{"compound": "LuCuTe2", "space_group": "P3m1", "system": "compare: mixture", "method": "DFT (LDA)", "volume in the local-density approximation [Å^3/atom]": 25.38, "LDA-calculated formation enthalpy ΔH_f at 0 K [eV per atom]": -0.792}